Calculated properties

formula & space group & case & method & remark & result \\
\hline
post-reaction complex of the ligand exchange AlH(CH3)2 + Al(C2H5)3 → AlH(C2H5)(CH3) + Al(C2H5)2(CH3) in the gas phase & - & singlet & r2SCAN-D4//ωB97X-D3(BJ) & not checked against measurements & enthalpy change from the free reactants at 298 K -126.8 kJ mol⁻¹ \\
a free-standing (011) film of 8 cation layers cut from polar orthorhombic (Pca21) Hf0.5Zr0.5O2 & - & polar axis c, Hf and Zr in alternate planes, with 1 × (3 O replaced by 2 N) on each face per 37 Å² cell & r2SCAN+rVV10 & not checked against measurements; includes the effect of the field from its faces' net charge & slab excess energy over the bulk crystal and isolated NH3 and H2O at 0 K, divided by the combined area of both faces 3.846 J m-2; E_rel w.r.t. bulk monoclinic P21/c, NH3(g) and H2O(g) at 0 K 1163.2 meV per cation \\
InGaZnO4 in the amorphous state & - & Zn atom (with a share of the trapped electrons; neighbours O at 1.96, 1.97 and 1.97 Å; nearest metal In at 2.73 Å; 2.45 Å from the defect) at interstitial H (charge -1; as a hydroxyl; nearest metals Zn at 2.4 Å, Zn at 2.6 Å, In at 2.8 Å, In at 2.8 Å and In at 2.9 Å) & r2SCAN & such values missed their lab check; a learned potential made the glass; it may ionize in a larger cell; metals trap two of the electrons, and in HSE06 such forms are almost never as stable as charge +1 & C_Q(⁶⁷Zn) -13.3 MHz; asymmetry parameter η of the electric field gradient tensor 0.64 \\
SrVO3/t-PbTiO3 (P4mm)/SrVO3 (001) junction with VO2-terminated electrodes at zero bias (short circuit) & - & 17 cation planes thick, ending in PbO, cubic perovskite SrVO3 strained to fit the film, abrupt single-domain model, at the interface that the polarization points away from & r2SCAN+rVV10 & not checked against measurements & interlayer spacing between the last cation layer of the film and the first electrode layer 2.19 Å; buckling of the first electrode layer 0.12 Å; net charge of the nearer electrode half by Bader partitioning, normalised to interface area 0.46 e/nm²; Bader atomic charge averaged over the film's outermost O atoms -1.13 e; maximum height of the film's O atoms above its outermost cation plane 0.34 Å \\
indium nitride (InN) & - & Sb-on-In substitution, charge +2, no free-carrier scattering, averaged over directions & r2SCAN + T-matrix and Boltzmann transport & this method missed its lab check on dopants that give free carriers; the defect's scattering is probably a little low & lattice thermal conductivity κL (300 K, 1e17 defects/cm³) 118 W/m-K; 300 K lattice thermal conductivity at a defect density of 1E18 cm-3 117 W/m-K; lattice thermal conductivity κl (300 K, 1e19 defects/cm³) 110 W/m-K; lattice heat conductivity for 1 × 10²⁰ defects per cubic centimetre at room temperature 79.2 W/m-K; kL (300 K, defect conc. 1e21 cm⁻³) 36.0 W/m-K \\
OH-terminated β-Ga2O3(010) with 5.8 terminal and 5.8 bridging hydroxyls per nm² & - & C atom (in C6H6N; bonded to H and 2 C; one of 5 alike) of the adsorbed product of the step OH* + aniline → NHPh* + H2O, coverage 0.73 per nm² & HSE06 ΔSCF on r2SCAN+rVV10 geometries & not checked against measurements; the product may have lower forms & core-level C 1s binding-energy shift (relative to C bonded to H and 2 C in gaseous aniline, 1.39 and 1.40 Å from its heavy neighbours) -1.14 eV \\
4H-SiC(0001), with one OH on each top Si atom & - & band of the Si-O stretch of OH bonded to Si (mixed with the motion of the slab's own bonds; the lower in wavenumber of 2 such; 11 modes per cell), 1.0 nm² cell & PBEsol & an idealized termination & harmonic vibrational frequency (intensity-weighted average) 833 cm^-1 \\
bare (0001) surface of α-Al2O3 & - & surface Al atom (bonded to 3 O, and to S of the adsorbate; 0.6 Å above the adsorbate-free surface's top heavy atom) beside reacted H2S (split into SH (on Al) and H (on O)), coverage 0.73 per nm² & r2SCAN ΔSCF on r2SCAN+rVV10 geometries & its lab check passed, but had no case like this; its calibration, in a metal, may not carry over; other products may be lower & Al 2p3/2 XPS peak position on a binding-energy scale zeroed at the adsorbate-free surface's vacuum level and calibrated with one measured line 78.39 eV \\
bare (0001) face of cobalt & - & reaction Ru(tmm)(CO)3 → Ru(tmm)(CO)2* + CO* (Ru(tmm)(CO)3 = tricarbonyl(trimethylenemethane)ruthenium) at a full inhibitor layer of aniline (bound by aniline → C6H6N* + ½ H2; 2.0 per nm²), 1.47 nm² cell & rev-vdW-DF2//r2SCAN+rVV10 & not checked against measurements; the inhibitors move aside, over an unknown barrier & reaction energy from the separated reactants to the adsorbed products -1.97 eV \\
a single Cu adatom on Ru(0001) with Co in a quarter of its top layer & - & - & transition-state theory on RPBE with PBEsol's prefactor & not checked against measurements; the added element's arrangement is assumed & adatom hop rate per path along the easy diffusion direction at 25 °C 3.2e+10 s⁻¹; adatom hop rate per path along the easy diffusion direction at 100 °C 7.5e+10 s⁻¹ \\
α-cristobalite SiO2(101) with single silanols (one OH per surface Si) at 4.9 per nm² & - & reaction O-SiH3* + H2O → O-SiH2(OH)* + H2 (co-reactant's ligand exchange; following O-H* + SiH3(NiPr2) → O-SiH3* + HNiPr2; the grafted Si is bonded to one O of the surface), 1.63 nm² cell & r2SCAN+rVV10 & - & lower bound on ν_imag at the transition state 998 cm^-1 \\
threefold-coordinated Si atom with one dangling bond and three Si neighbours, near the interface between Al2O3 and Si(001) & - & 0.9 Å into the Si from interface 1, the upper (001) face of Si against Al2O3, total charge 0, reaction: Si-H + H2O → Si-OH + H2 & RPBE & one path at one site in one model; a route with other bond changes is lower; not checked against measurements & activation barrier in the forward direction 1.48 eV; reverse reaction barrier 1.69 eV \\
rs-AlN with 12.5% Si and 4.17% charge-compensating vacancies on the cation sites & - & stress-free, one quasi-random Al40Si6N48 cell & HSE06 on r2SCAN+rVV10 geometries & the same calculation in r2SCAN+rVV10 missed its lab check & relative energy with respect to the wurtzite phase 308.3 meV per formula unit \\
indium phosphide (InP) & - & In vacancy defect, charge -1, spin 1, about C2v symmetry, nucleus: In with 4 P at 2.51 to 2.59 Å, 4.91 Å from the atom with the most spin, mean of 2 alike & PBEsol on HSE06 geometries & a lower, rearranged state exists; the ground state is unsure & N↑ − N↓ in the atom's Voronoi cell 0.000 electrons \\
the gas-phase reaction Hf(OiPr)4 + NH3 → Hf(NH2)(OiPr)3 + iPrOH & - & - & r2SCAN-D4//PBE0-D3(BJ) & not checked against measurements & ΔH_rxn at 298 K 74.8 kJ mol⁻¹ \\
zero-bias junction of w-AlN(0001) with V-terminated VN(111) on both sides & - & 8 cation planes thick, rock-salt VN strained to fit the film, abrupt single-domain model & r2SCAN+rVV10 & not checked against measurements; the electrode is strained by up to 5.6%; an electrode reconstructed & out-of-plane polarization change ΔPz from the layered hexagonal phase to the film-center structure at zero field 138.5 μC/cm2; electric displacement field at the center of the film 141.8 μC/cm2; out-of-plane strain ε33 at the film's midplane (reference: bulk at the same in-plane lattice) 0.2 % \\
cubic intermetallic LiRhIn2 & No. 225 & r2SCAN structure & r2SCAN + Boltzmann transport with a constant mean free path & this method missed its lab check & low-field Hall coefficient R0 at T = 295 K 0.779 ×10⁻¹⁰ m³/C \\
reaction ScCp2Cl* + H* → ScCpCl* + CpH* on Sc/Si-terminated ScSi(010) (axes c < a < b) & - & - & harmonic transition-state theory on r2SCAN+rVV10//rev-vdW-DF2 & the same calculation in rev-vdW-DF2 missed its lab check on barriers; the saddle is only one stage's, and another may be higher; DFT didn't follow the whole path & log10 of the forward rate constant in s⁻¹ at 200 °C, per site at unit coverages -2.2; log10 of the forward rate constant in s⁻¹ at 300 °C, per site at unit coverages 0.5; log10 of the forward rate constant in s⁻¹ at 400 °C, per site at unit coverages 2.4 \\
cubic Ir & No. 225 & interstitial C atom, most stable site, C next to 6 Ir & r2SCAN & rough, from a coarse k-mesh & V_rel 8.9 Å³ \\
one W atom on free-standing monolayer 1H-TaS2 with two S vacancies, one in each face and as close as they can be & - & where it lands & rev-vdW-DF2 & - & QB(W) 0.10 e; atomic moment of tungsten by Hirshfeld analysis 0.20 μ_B; net spin magnetization 0.51 μ_B; nearest-neighbour W–S distance 2.44 Å; nearest-neighbour W–Ta distance 2.51 Å \\
amorphous In-Ga-Zn oxide (In:Ga:Zn = 1:1:4) & - & O atom (bonded to 1 Ga and 2 Zn at 1.82 to 1.94 Å), defect-free, quenched sample 4 & HSE06 on r2SCAN geometries & such values missed their lab check; a learned potential made the glass & ¹⁷O QCC (C_Q) 5.66 MHz \\
cubic In2O3 & - & interstitial N atom, charge +2, C1 symmetry, local vibrational mode: the 3rd highest of 3, mostly of atoms other than the defect's N & r2SCAN & - & squared amplitude of the normalised mass-weighted eigenvector on one O atom at a distance of 1.36 Å from the defect N 0.47; squared amplitude of the normalised mass-weighted eigenvector on one O atom at a distance of 1.34 Å from the defect N 0.43; proportion of the vibrational mode's kinetic energy localised on the nitrogen of the defect 0.09 \\
free-standing (001) slab of polar orthorhombic (Pca21) HfO2 with 6 cation layers & - & polar axis c, with 2 × (OH⁻ added on the positive face and H⁺ added on the negative face) per 26 Å² cell, faces named by its polarization as cut & one-shot HSE06 on r2SCAN+rVV10 orbitals and geometries & not checked against measurements; the film left that phase as it relaxed, and what it became depends on the search; sensitive to the arrangement of H; the k-mesh can miss a band edge & IP of the P+ surface 7.47 eV; IP (P⁻ surface) 7.48 eV; electron affinity E_vac − EC on the side with positive bound polarization charge 1.72 eV; electron affinity (EA) on the face with negative polarisation charge 1.72 eV; calculated bandgap energy (counting any surface states) 5.8 eV \\
the gas-phase reaction Al(MeCp)(CH3)2 → Al(MeCp) + C2H6 & - & - & PBE0-D3(BJ) & not checked against measurements & ΔrH(298 K) 53.3 kJ mol⁻¹; ΔS_rxn (298 K, 1 bar) 122 J/(mol K) \\
surface reaction Ti(NH2)I3* + H* ⟶ Ti(NH2)I2* + HI* on the N/Ti-terminated TiN(100) slab & - & - & r2SCAN+rVV10//rev-vdW-DF2 & the same calculation in rev-vdW-DF2 missed its lab check; only an estimate, as no saddle converged; the top lies below the separated reactants or products & activation energy relative to the separately adsorbed reactants 2.10 eV \\
Al(NMe2)3 adsorbed on Si0.5Ge0.5(100)-(2×1), with one H on each dimer atom & - & coverage 0.82 per nm², reacted: 1 of its N on 1 Si, its Al on 1 Ge, inserted into a surface bond, and in the surface 1 Ge-Si bond opened & rev-vdW-DF2//r2SCAN+rVV10 & not checked against measurements; one random arrangement of the alloy; counts from the monomer, though the vapour can be largely dimers; other products may be lower & reactive adsorption energy relative to the gas-phase molecule (negative = exothermic) -0.86 eV \\
pair of neutral Na and Xe atoms in vacuum & - & lowest electronic state found, classical scattering by the repulsive part of the potential, by centre-of-mass energy & scalar-relativistic Hartree-Fock & not checked against measurements & σMT(E = 100 eV) 3.96 Å²; σMT(E = 300 eV) 2.29 Å²; σMT(E = 1000 eV) 1.14 Å² \\
monoclinic (P21/c) Hf0.5Zr0.5O2 with S on 3.12% of the anion sites & - & stress-free, one quasi-random Hf16Zr16O62S2 cell & r2SCAN+rVV10 & not checked against measurements & Hill-averaged bulk modulus 181 GPa; shear modulus G (VRH) 98 GPa \\
polar Pca2_1 Hf0.5Zr0.5O2(001) slab between the Ti faces of two TiN(111) electrodes shorted together & - & 8 cation planes thick, ordered alloy, rock-salt TiN strained to fit the film, abrupt single-domain model, polarization counted from cubic fluorite, with 1/6 O added for each outermost cation at its top interface, polarized toward the top interface & spin-polarized r2SCAN+rVV10 on geometries relaxed without spin & the same calculation in HSE06 missed its lab check; sensitive to spin & Schottky barrier for electrons ΦBn (P away from the contact) 0.83 eV; n-type Schottky barrier with polarisation pointing towards the interface 0.86 eV; hole SBH at the interface on the tail side of the polarization vector 3.76 eV; hole Schottky barrier height with polarization pointing toward the interface 3.73 eV \\
interstitial H near the interface of HfO2/SiO2 on Si0.5Ge0.5(001) strained to Si & - & 3.0 Å into the amorphous SiO2 from interface 2, the first interface of SiO2 with HfO2, bonded to 1 O at charge +1, bonded to 1 Si at charge -1 & HSE06 & one site in one model & total spin magnetisation in charge state -1 0.00 μ_B; nearest-neighbor distance of the H atom, to Si, charge state -1 1.465 Å; IAO partial charge on H (charge state -1) -0.18 e \\
the reaction AlClI2* → AlI2* + Cl* on Al-terminated γ-TiAl(110) & - & - & optB88-vdW//rev-vdW-DF2 & the same calculation in rev-vdW-DF2 missed its lab check & reaction barrier measured from the adsorbed reactant 0.15 eV; transition-state energy relative to the gas-phase reactant -2.06 eV \\
the gas-phase reaction AlCl2(NEtMe) → AlCl2(NHMe) + C2H4 & - & - & ωB97M(2)//PBE0-D3(BJ) & not checked against measurements & ΔH_rxn at 298 K 78.9 kJ mol⁻¹ \\